Si, interstitial hydrogen atom, charge 0, spin 1/2, about D3d symmetry, nucleus: Si with 4 Si at 2.34 to 2.36 Å, 3.55 Å from the atom with the most spin, mean of 6 alike; HSE (remark: this charge is never the stable one; probably depends on the cell's size; rough, as it's sensitive to the k-mesh; the isotropic part lacks core polarization); ²⁹Si isotropic hyperfine coupling constant -10.4 MHz; axial component b of the ²⁹Si hyperfine tensor (A∥ = a + 2b) 0.60 MHz
beta-Si3N4, interstitial iron atom, charge +2, spin 2, about Ci symmetry, nucleus: Si with 4 N at 1.72 to 1.78 Å, 3.47 Å from the atom with the most spin, mean of 2 alike, the 2nd highest in isotropic coupling's size of 3 such; DD-PBE0 on HSE06 geometries (remark: the isotropic part lacks core polarization); ²⁹Si isotropic hyperfine coupling constant -0.35 MHz; axial component b of the ²⁹Si hyperfine tensor (A∥ = a + 2b) -0.36 MHz
4H-SiC, iron at the silicon position, 4H polytype, charge +1, spin 3/2, on the hexagonal site of Si, about C3v symmetry, nucleus: Si with 4 C at 1.88 to 1.89 Å, 3.08 Å from the atom with the most spin, mean of 3 alike; PBEsol on HSE06 geometries (remark: the ground state is unsure; not a gapped ground state in this method; the isotropic part lacks core polarization); ²⁹Si isotropic hyperfine coupling constant -1.53 MHz; axial component b of the ²⁹Si hyperfine tensor (A∥ = a + 2b) -1.00 MHz
zinc-blende Si0.5Ge0.5, interstitial hydrogen atom, an ordered alloy, charge 0, spin 1/2, about C3v symmetry, nucleus: Si with 4 Ge at 2.40 to 2.42 Å, 2.41 Å from the atom with the most spin, mean of 3 alike; PBEsol on HSE06 geometries (remark: this charge is never the stable one; probably depends on the cell's size; sensitive to the k-mesh; the isotropic part lacks core polarization); ²⁹Si isotropic hyperfine coupling constant -1.29 MHz; axial component b of the ²⁹Si hyperfine tensor (A∥ = a + 2b) -1.76 MHz
sinoite (Si2N2O), defect pair of boron at the silicon position and the oxygen vacancy, charge 0, spin 1/2, about C1 symmetry, nucleus: Si with 3 N at 1.73 to 1.74 Å, with the most spin; HSE (remark: the isotropic part lacks core polarization); ²⁹Si isotropic hyperfine coupling constant -868 MHz; axial component b of the ²⁹Si hyperfine tensor (A∥ = a + 2b) -58.1 MHz
α-quartz SiO2 [P3221, No. 154], iron at the silicon position, charge +1, spin 3/2, about C2 symmetry, nucleus: Si with 4 O at 1.60 to 1.69 Å, 3.13 Å from the atom with the most spin, mean of 2 alike; HSE (remark: the isotropic part lacks core polarization); ²⁹Si isotropic hyperfine coupling constant -6.42 MHz; axial component b of the ²⁹Si hyperfine tensor (A∥ = a + 2b) -0.88 MHz